{"formula": "ScZrIn", "case": "(100)-oriented film, thickness ≈ 8 Å, Tl substituted for the outermost In", "xc": "DFT-r2SCAN", "work function [eV]": 3.0}
{"formula": "MnFePt2Ni12", "sg": "P4/mmm", "case": "Al substituting for Ni (next to 2 Mn, 8 Ni and 2 Pt), 1 in 24", "xc": "DFT-r2SCAN", "unit cell dimension a [Å]": 5.092, "lattice constant c [Å]": 7.139, "average of the 12 shortest interatomic distances from the doping site [Å]": 2.572, "ΔV/V (per-atom volumes) [%]": 0.725}
{"formula": "monoclinic FeIrPt6", "sg": "C2/m", "xc": "DFT-PBEsol", "D(E) averaged from about 0.4 eV below to about 0.4 eV above EF [states/eV per atom]": 0.956, "spin polarization ratio near the Fermi energy [%]": 4.04, "largest local magnetic moment (spin contribution) [Bohr magnetons]": 3.195}
{"formula": "Ir4PtAl5", "sg": "P4/mmm", "xc": "DFT-HSE06", "calculated energy band gap [eV]": 0.0}
{"formula": "rhombohedral Co2Al3", "sg": "R-3m", "case": "(10-11) surface, 4.7-Å-thick slab", "xc": "DFT-HSE06", "work function [eV]": 4.1}
{"formula": "tetragonal HfRhPtIn", "sg": "I-4m2", "xc": "MACE-MPA-0 (machine-learned potential)", "lowest zone-centre optic mode frequency (negative when imaginary) [cm-1]": 80.47}
{"formula": "cubic La2InGa", "sg": "Fm-3m", "case": "(110) surface, 16.2-Å-thick slab", "xc": "DFT-PBEsol", "work function [eV]": 2.9}
{"formula": "tetragonal BaAgSF", "sg": "P4/nmm", "case": "(100) surface, 12.6-Å-thick slab", "xc": "DFT-PBEsol", "valence band maximum below the vacuum level [eV]": 4.0}